With RPBE, we obtain for Au_3/TiN(111)-Ti (clean surface, Ti-terminated) (putative global minimum, unreacted with the surface) (remark: the same calculation in r2SCAN+rVV10 missed its lab check; the program warned about an electronic state; the slab's magnetism may be an artefact) an Eb/n relative to isolated adatoms (positive = attractive) of -0.03 eV and a detachment energy of one atom to an isolated adatom of -0.08 eV.
Calculations on the reaction CH4* → CH3* + H* on Si-terminated C54-TiSi2(111) with rev-vdW-DF2 (remark: not checked against measurements) yield a reaction energy with each species adsorbed separately of 0.15 eV.
Calculations on the reaction MoO2Cl2 → MoO2Cl* + Cl* at a full inhibitor layer of aniline (bound by aniline → aniline*; 1.8 per nm²), less one molecule per cell, on clean Pt(111) surface (in-plane cell area 1.67 nm², pressure of the gas 10 Pa) with transition-state theory on r2SCAN+rVV10 (remark: not checked against measurements; with estimated vibrations) yield an Arrhenius activation energy for reaction from the adsorbed state (400 °C) of 0.23 eV, a base-10 logarithm of the Arrhenius A factor for reaction from the adsorbed precursor state in s⁻¹ at 400 °C of 13.2, a lg(k/s⁻¹) for the reaction starting from the adsorbed state, 400 °C of 11.5, a log10 kr (reverse reaction, kr in s⁻¹) at 400 °C of 9.9 and a log10 of the one-way (forward) rate per site in s⁻¹ at 400 °C, with no reverse reaction of 4.2.
Calculations on the reaction O-H* + Ru(EtCp)2 → O-Ru(EtCp)* + EtCpH (Ru(EtCp)2 = bis(ethylcyclopentadienyl)ruthenium) at a full inhibitor layer of butanoic acid (bound by nPrCOOH + OH* → C4H7O2* + H2O; 3.4 per nm²) on amorphous SiO2 with 4.1 OH/nm² (1.45 nm² supercell) with rev-vdW-DF2//r2SCAN+rVV10 (remark: not checked against measurements; one patch of a glass that a learned potential made; the slab has a lower form) yield a reaction energy to the adsorbed products, relative to the separated reactants of 1.96 eV and a reaction energy from the separated reactants to the separated products of 2.32 eV.